First-principles data

the gas-phase EI fragmentation pathway NbF2Cl + e⁻ → NbF2 + Cl⁺ + 2e⁻ was studied in PBE0-D3(BJ)//ωB97X-D3(BJ) (remark: not checked against measurements), where its thermochemical threshold energy at 0 K equals 17.34 eV.
the gas-phase ion-pair formation e⁻ + GaMeCl → GaCl⁻ + CH3⁺ + e⁻ was studied in B2GP-PLYP-D3(BJ)//ωB97X-D3(BJ) (remark: not checked against measurements), where its thermochemical threshold energy at 0 K equals 10.43 eV.
the gas-phase ion-pair formation e⁻ + PH2(SMe) → PH2⁺ + SMe⁻ + e⁻ was studied in B2GP-PLYP-D3(BJ)//ωB97X-D3(BJ) (remark: not checked against measurements), where its thermochemical threshold energy at 0 K equals 10.71 eV.
the gas-phase dissociative ionization e⁻ + YCl2(NHMe) → YCl2 + NHMe⁺ (rearranged) + 2 e⁻ was studied in r2SCAN-D4//ωB97X-D3(BJ) (remark: not checked against measurements), where its thermochemical threshold energy at 0 K equals 10.03 eV.
Within r2SCAN-D4//ωB97X-D3(BJ), the gas-phase ion-pair formation e⁻ + Mo(iPrCp)2H2 → Mo(iPrCp)2H⁺ (rearranged) + H⁻ + e⁻ (remark: not checked against measurements; a ground state's spin is unsure) is found to have a thermochemical threshold energy at 0 K of 7.88 eV.
Within r2SCAN-D4//ωB97X-D3(BJ), the F⁺ + Si + 2e⁻ channel in the electron ionization of gas-phase SiF (remark: not checked against measurements) is found to have a thermochemical threshold energy at 0 K of 23.56 eV.
the gas-phase ion-pair formation e⁻ + GeMeEt → GeEt⁺ + CH3⁻ + e⁻ was studied in CCSD(T)//ωB97X-D3(BJ) (remark: not checked against measurements), where its thermochemical threshold energy at 0 K equals 9.56 eV.
Within PBE0-D3(BJ)//ωB97X-D3(BJ), dissociative ionization of gaseous SnCl3(O2CH) by electron impact to give SnCl3, rearranged O2CH⁺ and 2 outgoing electrons (remark: not checked against measurements) is found to have a thermochemical threshold energy at 0 K of 11.03 eV.
the gas-phase dissociative electron attachment e⁻ + Ti(OMe)3(SMe) → Ti(OMe)2(SMe)⁻ + OCH3 was studied in B2GP-PLYP-D3(BJ)//ωB97X-D3(BJ) (remark: not checked against measurements), where its thermochemical threshold energy at 0 K equals 3.90 eV.
Within B2GP-PLYP-D3(BJ)//ωB97X-D3(BJ), the gas-phase dissociative ionization e⁻ + SiHFI2 → SiHI2⁺ + F + 2 e⁻ (remark: not checked against measurements) is found to have a thermochemical threshold energy at 0 K of 13.55 eV.
the gas-phase ion-pair formation e⁻ + Cu(acac)(SMe2) → Cu(acac)⁻ + Me2S⁺ + e⁻ (acac: acetylacetonato) was studied in B2GP-PLYP-D3(BJ)//ωB97X-D3(BJ) (remark: not checked against measurements), where its thermochemical threshold energy at 0 K equals 9.64 eV.
the gas-phase dissociative electron attachment e⁻ + GeH2MeCl → GeHMeCl⁻ + H was studied in CCSD(T)//ωB97X-D3(BJ) (remark: not checked against measurements), where its thermochemical threshold energy at 0 K equals 1.43 eV.